DFT results

transition-state theory on ωB97M-V//r2SCAN+rVV10 gives the reaction O-H* + RuCp2 → O-Ru(C5H5)* + CpH (RuCp2 = bis(cyclopentadienyl)ruthenium) on hydroxylated monoclinic HfO2(-111), with 2.3 terminal OH and 2.3 bridging OH per nm² (1.31 nm² cell, gas at 10 Pa) (remark: r2SCAN+rVV10 missed its lab check on sticking probabilities; an upper limit; the reference surface relaxed to a lower form) a log10 of the site-normalized net reaction rate in s⁻¹ at 150 °C, with competing channels neglected of -17.0, a log10 of the site-normalized net reaction rate in s⁻¹ at 250 °C, with competing channels neglected of -13.8, a log10 of the site-normalized net reaction rate in s⁻¹ at 350 °C, with competing channels neglected of -11.6 and a log10 of the site-normalized net reaction rate in s⁻¹ at 450 °C, with competing channels neglected of -10.0.